1. Pd4Al7In (space group P-43m): TPSS (remark: doubtful: it includes the strain energy of another functional's geometry) energy of mixing from PdAl2 and PdIn2 in the Fm-3m structure 22.34 meV/atom